1. Ba₂Ca₂Zn (space group I4/mmm): r²SCAN abs(C_Q) for Ca 0.202 MHz, frequency of the uppermost Ca NQR line 0.043 MHz
2. PdPt₄Au₂ (space group Cmmm): r²SCAN abs(C_Q) for Au 34.4 MHz, frequency of the uppermost Au NQR line 17.7 MHz
3. MgHfPt4Zn2 (space group P4/mmm): r²SCAN abs(C_Q) for Hf 260 MHz, frequency of the uppermost Hf NQR line 55.8 MHz, principal EFG component V_zz at the Pt site -15.2 ×10²¹ V/m², (V_xx − V_yy)/V_zz at the Pt site 0.47
4. Nb₄Ru₅Ir₄ (space group I4/m): r²SCAN abs(C_Q) for Ir 26.3 MHz, frequency of the uppermost Ir NQR line 13.6 MHz
5. KIr(HF₂)F₄ (space group P1): r²SCAN abs(C_Q) for Ir 310 MHz, frequency of the uppermost Ir NQR line 159 MHz, abs(C_Q) for H 0.052 MHz
6. Na₃NiOs₂O₉ (space group P3̄m1): r²SCAN+U abs(C_Q) for Os 41.2 MHz, frequency of the uppermost Os NQR line 20.6 MHz
7. Sr2Au6Al3 (space group R-3c): r²SCAN abs(C_Q) for Au 293 MHz, frequency of the uppermost Au NQR line 156 MHz
8. Ca₄MgAu (space group F4̄3m): r²SCAN abs(C_Q) for Au 221 MHz, frequency of the uppermost Au NQR line 110 MHz